{"formula": "Cu", "sg": "Fm-3m", "case": "cleavage through a sheet of Mn on Cu sites in the (111) plane, 9.04 Mn per nm² or 1 per 2 primitive cells of the plane, neutral cell, cut between atomic planes 2.06 Å apart", "xc": "DFT (r2SCAN)", "traction at a rigid opening displacement of 0.25 Å [GPa]": 18.4, "traction at a rigid opening displacement of 0.45 Å [GPa]": 22.0, "traction at a rigid opening displacement of 0.49 Å [GPa]": 22.2, "traction at a rigid opening displacement of 0.65 Å [GPa]": 21.2, "traction at a rigid opening displacement of 0.9 Å [GPa]": 17.9, "traction at a rigid opening displacement of 1.4 Å [GPa]": 10.7}
{"formula": "cubic TiN", "sg": "Fm-3m, cubic", "case": "cleavage fracture on a (100) plane decorated with Sc_Ti substitutional defects, 2.79 Sc per nm² or 1 per 4 primitive cells of the plane, neutral cell, cut between atomic planes 2.12 Å apart, with Ti and N outermost on both sides", "xc": "DFT (r2SCAN)", "traction at a rigid opening displacement of 0.25 Å [GPa]": 27.7, "traction at a rigid opening displacement of 0.39 Å [GPa]": 30.1, "traction at a rigid opening displacement of 0.45 Å [GPa]": 29.9, "traction at a rigid opening displacement of 0.65 Å [GPa]": 25.8, "traction at a rigid opening displacement of 0.9 Å [GPa]": 18.7, "traction at a rigid opening displacement of 1.4 Å [GPa]": 7.85}